DFT results

With rev-vdW-DF2, we obtain for the band of the Si-O stretch of OH bonded to Mo and Si (one mode per cell) at the reacting site before the step O-H* + O-MoCl4* → (O)2MoCl3* + HCl (earlier: MoCl5 binds at O-H and loses Cl as HCl) on amorphous SiO2 with 4.1 OH/nm² (supercell cross-section 1.5 nm²) (remark: not checked against measurements; one small patch, and a learned potential made the glass; less sure, as it couples to atoms that were held) an infrared band strength per cell for out-of-plane polarisation of 40 km/mol.